trigonal strontium chromium osmium oxide (SrCrOsO6) (P312, #149) was studied in r2SCAN meta-GGA, where its maximum integrated spin magnetization within an atomic sphere equals 2.03 μ_B. cubic rubidium uranium neptunium oxide (Rb4U3NpO12) (Im-3m, #229) was studied in r2SCAN+U, where its maximum integrated spin magnetization within an atomic sphere equals 1.90 μ_B.